Calculated properties

Ta5N6 in P63/mcm | r2SCAN | mean interband ε2 from 800 to 2500 nm: 14
Cu2S in R-3m | r2SCAN | mean electron mass: 0.28 m_e